DFT results

Within harmonic transition-state theory on r2SCAN+rVV10//rev-vdW-DF2, the reaction cyclo[C(O)CHCH2CHCHCHCHCH]* + O* → cyclo[C(O)CCH2CHCHCHCHCH]* + OH* on Rh(100) (remark: the same calculation in rev-vdW-DF2 missed its lab check on barriers) is found to have a log10 of the forward rate constant in s⁻¹ at 200 °C, per site at unit coverages of 2.1, a log10 of the forward rate constant in s⁻¹ at 300 °C, per site at unit coverages of 3.9, a log10 of the forward rate constant in s⁻¹ at 400 °C, per site at unit coverages of 5.2 and a 300 °C reverse rate constant per site at unit coverages, log10(k/s⁻¹) of 7.9.